Simulation summary

With r2SCAN meta-GGA, we obtain for migration of the Co interstitial in 3C-carborundum (space group F$\bar{4}$3m) (path: the lowest for long-range travel, charge +1) (remark: not checked against measurements) a migration barrier at a hydrostatic volume change of -1.5% of 2.299 eV, a migration barrier at a hydrostatic volume change of +1.5% of 2.139 eV, a migration barrier at -2% biaxial strain in the (001) plane in the most favourable orientation of 2.282 eV, a migration barrier at +2% biaxial strain in the (001) plane in the most favourable orientation of 2.012 eV, a migration barrier at -1% strain under uniaxial stress along [110] in the most favourable orientation of 2.172 eV and a migration barrier at +1% strain under uniaxial stress along [110] in the most favourable orientation of 2.095 eV.
With r2SCAN ΔSCF, we obtain for Nb on W's site next to a vacancy of S in 2H-WS2 (space group P63/mmc) (2H polytype, at the measured lattice, charge -1, atom: W with 5 S at 2.37 to 2.40 Å and 1 Nb at 3.05 Å, 2.4 Å from the defect) (remark: such values missed their lab check, which had only other elements) a core-level W 4f binding-energy shift (relative to the perfect crystal) of -0.69 eV, an initial-state part of the W 4f shift (relative to the perfect crystal) of -0.61 eV and a final-state (screening) part of the W 4f shift (relative to the perfect crystal) of -0.08 eV.
Calculations on the reaction O-Mn(EtCp)* + N2H4 → O-Mn(NHNH2)* + EtCpH (co-reactant's ligand exchange; following O-H* + Mn(EtCp)2 → O-Mn(EtCp)* + EtCpH; the grafted Mn is bonded to one O and one OH of the surface) on α-cristobalite SiO$_2$(101) with 4.9 single Si-OH groups per nm² (A = 1.63 nm² per surface cell) with HSE06-D3(BJ)//r2SCAN+rVV10 (remark: r2SCAN+rVV10 missed its lab check on barriers) yield an activation barrier (from the adsorbed state) of 1.10 eV, a transition-state energy (relative to the separated reactants) of 0.20 eV, a reverse barrier (from the adsorbed products) of 0.23 eV and an overall barrier (largest rise from any state to a later one, desorption included) of 1.77 eV.
Calculations on a B–S defect pair ($\mathrm{B_{C}}$–$\mathrm{S_{C}}$) in carbon (space group Fd$\bar{3}$m) (charge 0, spin 1/2, about Cs symmetry, nucleus: S with 3 C at 1.70 to 1.76 Å and 1 B at 1.72 Å, part of the defect and with the most spin) with r2SCAN on HSE06 geometries (remark: the sign means little, as η is near 1) yield a quadrupole coupling eQVzz/h of ³³S of 15.7 MHz.
Calculations on a F–Zr defect pair ($\mathrm{F_{O}}$–$\mathrm{Zr_{La}}$) in A-type lanthanum sesquioxide (charge -1, spin 1/2, on the O site with 6 La at a mean 2.73 Å, about C1 symmetry, nucleus: La with 7 O at 2.31 to 2.78 Å, 6.68 Å from the atom with the most spin) with DD-PBE0 on HSE06 geometries (remark: the cell is far too small for this state) yield a net spin on the atom (in its Voronoi cell) of 0.004 electrons.
Calculations on an O vacancy (charge +2; 5.8 Å into the amorphous SiO2 from the interface; nearest its centre are O at 1.8 Å, Si at 1.9 Å and Si at 2.0 Å) in a stack of interface model of orthorhombic Hf$_{0.5}$Zr$_{0.5}$O$_2$(100) on a-SiO$_2$ with PBEsol on HSE06 geometries (remark: atoms' shifts narrowly missed their lab check; one small model of the interface; the alloy is an ordered stand-in) yield an initial-state O 1s binding-energy shift caused by the defect (one atom 3.9 Å from the defect's centre) of 1.42 eV, an initial-state Si 2p binding-energy shift caused by the defect (one atom 4.0 Å from the defect's centre, the lower in value of 2 sorts there) of 1.22 eV, an initial-state Si 2p binding-energy shift caused by the defect (one atom 4.0 Å from the defect's centre, the higher in value of 2 sorts there) of 1.63 eV, an initial-state O 1s binding-energy shift caused by the defect (one atom 4.1 Å from the defect's centre, the lower in value of 2 sorts there) of 0.87 eV and an initial-state O 1s binding-energy shift caused by the defect (one atom 4.1 Å from the defect's centre, the higher in value of 2 sorts there) of 1.20 eV.
Calculations on a threefold-coordinated Si atom (O_3≡Si•) near the interface of SiO$_2$ on Si(001) (model 3) (3.6 Å into the amorphous SiO2 from interface 2, total charge 0, reaction: Si-H + NH3 → Si-NH2 + H2) with HISS (remark: one path at one site in one model; an end point may not be fully relaxed; the products have a lower arrangement; not checked against measurements) yield an energy of the final state relative to the neutral passivated site alone and NH3 in the gas of -0.10 eV.
With rev-vdW-DF2, we obtain for solid Al(C9H15O2)3 (C9H15O2 has SMILES CCCCC(C(C)=O)=C(C)[O-]) (molecular solid, space group: P$\bar{1}$, formula units per primitive cell: 2, packing: hypothetical, from the Co analog) a mean Al-O bond length of 1.888 Å, a shortest intermolecular O-H contact of 2.33 Å, a shortest intermolecular H-H contact of 2.15 Å, a shortest intermolecular C-C contact of 3.35 Å and a shortest intermolecular Al-C contact of 4.39 Å.
Calculations on a Ti–H defect pair ($\mathrm{Ti_{Hf}}$–$\mathrm{H_{i}}$) in ferroelectric orthorhombic hafnium(IV) oxide (charge +2, spin 1/2, about C1 symmetry, nucleus: O with 3 Hf at 2.01 to 2.20 Å, 4.97 Å from the atom with the most spin) with HSE06 hybrid DFT (remark: the electron may be partly the host's own) yield an isotropic ¹⁷O hyperfine coupling a of -3.48 MHz, an axial ¹⁷O hyperfine coupling b (A∥ = a + 2b) of -3.31 MHz, a quadrupole coupling eQVzz/h of ¹⁷O of 1.84 MHz, a field-gradient asymmetry η of 0.39, a net spin on the atom (in its Voronoi cell) of 0.018 electrons and a net s spin on the atom (in its PAW sphere) of 0.001 electrons.
Calculations on Ag-for-W substitution in amorphous W$_{64}$B$_{20}$N$_{16}$ (arithmetic mean over sites) with RPBE on r2SCAN geometries (remark: not checked against measurements; a learned potential made the glass) yield a substitution energy (against bulk Ag and bulk W) of 2.11 eV.
Calculations on an ordered monolayer of the aminosilane C15H33NSi (O-H* + R-SiMe2(NMe2) → O-SiMe2R* + HNMe2, R = undec-10-enyl) on hydroxylated (0001) surface of α-Al$_2$O$_3$ with a bridging OH coverage of 15.3 per nm² (Γ = 2.56 molecules nm⁻², 2/cell) with rev-vdW-DF2 yield a number of gauche bonds in the tails of 0 per cell, a mean number of bonds to the surface of 1 per molecule and a mean bond length from the molecule's Si to the surface's O of 1.67 Å.
With DFT (PBEsol), we obtain for a 4-atom Pd cluster on θ-TaN(0001), with a full layer of NH in the places of the next N (lowest flat-lying form) (remark: a lower flat form between the capping groups may have been missed; an idealized termination) a shortest Pd-Pd distance within the cluster of 2.52 Å, a shortest distance to a surface H atom of 1.92 Å, a net Bader charge on the cluster of -0.37 e, a net Hirshfeld spin moment on the cluster of 1.0 μB and an adhesion energy against the free cluster frozen in this shape (positive if bound) of 1.42 eV.
With BEEF-vdW on rev-vdW-DF2 geometries, we obtain for an ordered monolayer of the carboxylic acid C11H5F17O2 (R-COOH → RCOO* + ½ H2, R = 1H,1H,2H,2H-perfluorodecyl) on (111) face of bare aluminum (Γ = 2.42 molecules nm⁻², 1/cell) (remark: not checked against measurements) a work function of the uncoated surface of 4.27 eV.
Calculations on layered hexagonal (held flat) ZnO with Ca on 25% of the cation sites (clamped to the wurtzite phase's (0001) plane at -3% biaxial strain, one quasi-random Zn36Ca12O48 cell) with HSE06 on r2SCAN+rVV10 geometries (remark: not checked against measurements) yield a highest filled level relative to the wurtzite film's (aligned at the anions) of 0.19 eV and a lowest empty level relative to the wurtzite film's (aligned at the anions) of -0.01 eV.
With r2SCAN+rVV10, we obtain for Cd on the Al site ($\mathrm{Cd_{Al}}$) in ordered Ga$_{0.5}$Al$_{0.5}$Sb (space group P$\bar{4}$m2) (ordered phase of the alloy) a Bader charge of the Cd atom (defect charge -1) of 0.28 e.
With r2SCAN meta-GGA, we obtain for an In atom (neighbours O at 2.06, 2.09, 2.13, 2.15 and 2.42 Å; nearest metal In at 3.15 Å; 2.48 Å from the defect) at an O vacancy with one H 3.6 Å away (charge 0; as H on metal; the missing O was bonded to 4 In; the metals nearest to the vacant site are In at 2.0 Å, In at 2.2 Å, In at 2.4 Å, In at 2.5 Å and In at 3.5 Å) in indium zinc oxide (amorphous, 5 In per 1 Zn) (remark: a learned potential made the glass; it may ionize in a larger cell; this form is never the stable one in HSE06) a net s spin on the atom (in its PAW sphere) of 0.006 electrons, a net p spin on the atom (in its PAW sphere) of -0.001 electrons and a net d spin on the atom (in its PAW sphere) of 0.001 electrons.